r²SCAN predicts that a neutral Fr vacancy (7-fold site) in Fr2Se3 (Cc) (30-atom cell) has an avg. 1NN radial relaxation around the defect (+ outward, − inward) of 0.111 angstrom and a largest displacement of a host atom of 0.271 angstrom.
vdW-DF-cx gives Sn<sub>2</sub>IrRhBa (100) (P4/nmm) (film thickness 6.9 Å) a work function of 3.25 eV.
LDA gives neutral B in an interstitial position (B<sub>i</sub>) in Al<sub>4</sub>Cu<sub>3</sub>Pt<sub>2</sub> (P2/m) (supercell size: 36 atoms) a density of electronic states g(E) within roughly 0.4 eV on either side of the Fermi level of 0.350 states/eV per atom.
rev-vdW-DF2 predicts that InCa<sub>2</sub> (010) (Pnma) (film thickness 10.6 Å) (remark: doubtful: it includes the strain energy of another functional's geometry) has a specific surface energy of 0.76 J m-2.